Computed values

r2SCAN predicts that HfIr2Mg(110) surface [#225] (11.2 Å thick film) has a mean distance to the nearest neighbour of 2.686 Å, a distance between the film's outermost nuclei of 9.633 Å and a shortest distance between two atoms of 2.614 Å.
TM predicts that a neutral Mg interstitial in Mg2Zr4CN [P-3m1] (32-atom cell, from the pure elements) (remark: doubtful: it includes the strain energy of another functional's geometry) has a defect formation energy of 1.10 eV.
LDA gives a (111) film of Y2FeGa6 (about 15 Å thick (on the ordered crystal's own axes), with In for the outermost Ga) a work function of 4.28 eV.
PBEsol predicts that the (001) surface of USb [Fm-3m] (15.2 Å film) has a mean distance to the nearest neighbour of 3.000 Å, a distance between the film's outermost nuclei of 12.62 Å and a shortest distance between two atoms of 2.933 Å.
HSE06 gives Pd2ScY(110) surface [#225] (9.5 Å thick film) (remark: doubtful: it includes the strain energy of another functional's geometry) a surface energy of 1.05 J/m2.
r2SCAN predicts that the (100) surface of Mg3La2Co2 [C2/m] (5.0 Å film) has a mean distance to the nearest neighbour of 2.631 Å, a distance between the film's outermost nuclei of 3.346 Å and a shortest distance between two atoms of 2.207 Å.
PET-OMAD-S+D3(BJ) (machine-learned potential) predicts that Cl6InLi2Rb [#148] has an energy of formation of -1.72 eV/atom.
r2SCAN gives a neutral gold-on-copper antisite defect (next to 1 Cu, 1 In and 6 Sn) in Au2Cu3InSn6 [#8] (36-atom simulation cell) a mean outward shift of the defect site's first shell of neighbours of 0.100 Å and a largest shift of a host atom of 0.127 Å.
r2SCAN predicts that AlCdInO4 [#74] has a mean electron mass of 0.26 m_e.
HSE06 predicts that BeCdSSe(11-20) surface [#156] (17.1 Å thick film) has a mean distance to the nearest neighbour of 2.263 Å, a distance between the film's outermost nuclei of 16.29 Å and a shortest distance between two atoms of 2.055 Å.
r²SCAN+D3(BJ) predicts that a sheet of Al2Se5 [C2/m] (1 layer) has an energy of formation of -0.61 eV/atom.
HSE06 gives a slab cut parallel to the (001) plane of Ba3CuPd3 (~15 Å thick, indexed on the ordered crystal's axes, outermost Pd replaced by Au) a calculated band gap of 0.00 eV.